Computed values

With r²SCAN-D4/SMD//B3LYP-D4, we obtain for the nucleophilic cleavage by F⁻ of the Si–N bond in the Si(OH)$_3$-NHSiH$_3$ cluster model of Si3N4 in aqueous media (extra explicit waters: 4, etchant: 1 M, mechanism: associative) (remark: this method missed its lab check; in ωB97M-V/SMD it lies below a neighboring minimum, so is no barrier from that side) a Gibbs free energy of TS3 (H transfer) relative to the separated reactants at 25 °C of 34.8 kJ mol⁻¹ and a ΔG$_{TS4}$ relative to the sum of the isolated reactants (Si-N scission, T = 25 °C) of 23.7 kJ mol⁻¹.